Compound & Symmetry & System & Functional & Result \\
\hline
HfSc$_2$SiO$_7$ & Cm & Se$_\text{O}$ center (site 3 of 5), with 7.14% selenium & TASK & computed largest eigenvalue gap in the neighborhood of the Fermi level 4.923 eV; computed energy separation between the highest filled and lowest empty states 4.923 eV \\
MnCa$_2$I$_6$ & - & Co$_\text{Mn}$ center in a sheet, substituted fraction x = 1/4 & HSE12s & computed largest eigenvalue gap in the neighborhood of the Fermi level 4.004 eV; computed energy separation between the highest filled and lowest empty states 4.004 eV; net magnetic moment of the simulation cell (spin only) 18 μ_B; max. atomic spin moment m$_s$ 4.618 μ_B \\
spinel zinc gallate & - & - & PBEsol+SOC & computed largest eigenvalue gap in the neighborhood of the Fermi level 2.481 eV; computed energy separation between the highest filled and lowest empty states 2.481 eV \\
Ge11Si & P-4m2 & - & HSEsol & computed largest eigenvalue gap in the neighborhood of the Fermi level 0.740 eV; computed energy separation between the highest filled and lowest empty states 0.740 eV \\
InSn$_2$SbTe$_5$ & P2$_1$ & - & mBJ & computed largest eigenvalue gap in the neighborhood of the Fermi level 0.925 eV; computed energy separation between the highest filled and lowest empty states 0.925 eV \\
Lu$_2$C$_3$N$_6$ & R32 & - & DD-RSH-CAM & computed largest eigenvalue gap in the neighborhood of the Fermi level 6.336 eV; computed energy separation between the highest filled and lowest empty states 6.336 eV \\
V$_2$HfBaO$_8$ & P$\bar{3}$m1 & W$_\text{V}$ center, substituted fraction x = 1/6 & r2SCAN & computed largest eigenvalue gap in the neighborhood of the Fermi level 3.521 eV; computed energy separation between the highest filled and lowest empty states 0.000 eV \\
CrLiRbO$_4$ & P6$_3$ & N$_\text{O}$ center (5-fold site), substituted fraction x = 1/24 & HSE06 & computed largest eigenvalue gap in the neighborhood of the Fermi level 1.879 eV; computed energy separation between the highest filled and lowest empty states 1.232 eV; net magnetic moment of the simulation cell (spin only) 1 μ_B; max. atomic spin moment m$_s$ 0.579 μ_B \\
FeTi$_2$O$_5$ (iron dititanate) & P$\bar{1}$ & F$_\text{O}$ center (next to 2 Fe and 2 Ti), substituted fraction x = 1/20 & HSE06 & computed largest eigenvalue gap in the neighborhood of the Fermi level 1.159 eV; computed energy separation between the highest filled and lowest empty states 0.725 eV; net magnetic moment of the simulation cell (spin only) 1 μ_B; max. atomic spin moment m$_s$ 3.566 μ_B \\
Hg$_3$BeS$_4$ & I$\bar{4}$2m & Cd$_\text{Hg}$ center (site 1 of 2), substituted fraction x = 1/24 & HSE06 & computed largest eigenvalue gap in the neighborhood of the Fermi level 1.491 eV; computed energy separation between the highest filled and lowest empty states 1.491 eV \\
Ga3AlPAs3 & Pc & - & HSE06 & computed largest eigenvalue gap in the neighborhood of the Fermi level 0.394 eV; computed energy separation between the highest filled and lowest empty states 0.394 eV \\
Hf3SiO8 & P-43m & - & r2SCAN+D3(BJ) & computed largest eigenvalue gap in the neighborhood of the Fermi level 4.840 eV; computed energy separation between the highest filled and lowest empty states 4.840 eV \\